First-principles data

At the DFT (r2SCAN) level, Zn2Y5Sb (space group I4/mcm) shows a volume of 26.2 Å³/atom.
At the Ziman's formula (on r²SCAN's electron-phonon coupling, with PBEsol's spin-orbit correction) level, HfTi2N (space group C2/m) (spin-orbit: if heavy) shows a rise of the phonon-limited resistivity with temperature at 300 K in r2SCAN, with any correction for spin-orbit coupling of 0.397 % per K.
According to r²SCAN with independent particles and HSE06's gap, at 589 nm, Rb3MgH5 (space group I4/mcm) has a birefringence at 589 nm, if that lies below the direct gap of 0.012 and a refractive index at 589 nm, if that lies below the direct gap of 1.67.
At the DFT (r2SCAN) level, NaC6 (space group P6/mmm) shows a depth of absorption at 30.4 nm by TDDFT of 27.5 nm, a depth of absorption at 58.4 nm by TDDFT of 7.0 nm, a reflectance at 30.4 nm by TDDFT of 0.74 % and a reflectance at 58.4 nm by TDDFT of 17.3 %.
At the DFT (r2SCAN) level, wurtz-stannite CdAg2GeS4 shows a static permittivity of 9.2.
At the hybrid DFT (HSE06) level, Ga2Ca3Ge2SiO12 (space group I4_1/acd) shows a calculated least direct gap of 5.30 eV, a density of 4.65 g/cm³ and an energy above competing phases of 24 meV/atom.
According to DFT (r2SCAN), Ni7Mn3Ge2 (space group I4/mmm) has a largest atomic moment of 3.73 μB, a magnetisation of 1.27 T, a size of the spin polarisation at Fermi level of 15 % and a lead of parallel spins over the best other order of 30 meV per magnetic atom.
At the r²SCAN+rVV10 level, a (101)-oriented Hf7CeO16 surface (space group P1) (remark: may be polar) shows a surface energy of 1.64 J/m2.
According to phonons at Γ and the response to a field (r²SCAN), MgAg2GeO4 (space group I-4) has a static permittivity, as AMSET was given it of 9.7 and a polar phonon's effective energy of 38 meV.
According to DFT (r2SCAN), FeTbB (space group Pnma) has a shear modulus of 46 GPa and a Young's modulus of 119 GPa.
At the hybrid DFT (HSE06) level, HgSrCl4 (space group I4_1/a) shows a calculated band gap of 4.09 eV.
According to DFT (r2SCAN), ScMg8 (space group Cmcm) has a density of 1.95 g/cm³, an energy above competing phases of 6 meV/atom, a cohesive energy of 1.98 eV/atom and a states at Fermi level of 0.56 per eV per atom.